compound	space group	case	method	result
trigonal CGeSiSn	P3m1	+0.8% biaxial strain in the (0001) plane	PBE	energy relative to the unstrained cell 1.638 meV/atom; mean in-plane stress, positive in tension 1.694 GPa
cubic AsGaMo$_6$	Pm-3	+2% biaxial strain in the (001) plane, other dimensions held	PET-MAD-S 1.6 (machine-learned potential)	energy relative to the unstrained cell 17.68 meV/atom; mean in-plane stress, positive in tension 9.534 GPa
trigonal GeS$_7$Sb$_3$Sc	P3m1	-1% uniaxial strain along [0001]	LDA	energy relative to the unstrained cell 0.304 meV/atom; uniaxial stress, positive in tension -0.467 GPa
Cs2RbTaO8	I-42m	+3% biaxial strain in the (001) plane	LDA	energy relative to the unstrained cell 8.134 meV/atom; mean in-plane stress, positive in tension 2.419 GPa